Calculated properties

| formula | space group | system | functional | remark | result |
|---|---|---|---|---|---|
| titanium(III) phosphide | I41md | - | HSE06 | - | max. atomic spin moment m_s 0.634 μ_B |
| Ag6AsPS6 | R3 | - | PBEsol+D3(BJ) | doubtful: it relaxed to a cell whose proportions differ from the given one's by over 8% | orientationally averaged effective hole mass (harmonic average) 0.375 m_0 |
| MgGeF6 | P-31c | - | AM05 | doubtful: it includes the strain energy of another functional's geometry | ΔE_f -2.78 eV atom⁻¹ |
| TlKIn2O2 | Cm | - | MS-PBEl | doubtful: it includes the strain energy of another functional's geometry | ΔE_f -0.83 eV atom⁻¹ |
| SrZnOTe | P63mc | - | HSE06 | doubtful: it includes the strain energy of another functional's geometry | ΔE_f -1.75 eV atom⁻¹ |
| TaC2 | P6/mmm | in the unit cell of TaB2 | LDA+SOC | - | near-Fermi-level density of states (DOS, window half-width ≈ 0.2 eV) 0.487 states/eV per atom; Fermi velocity averaged over the Fermi surface 7.669 10⁵ m/s |
| Co4Pt5In | P4/mmm | - | LDA | doubtful: it includes the strain energy of another functional's geometry | ΔE_f -0.05 eV atom⁻¹ |
| AuGaCl4 | I-4 | - | WC | - | cell volume per atom 26.8 Å³/atom |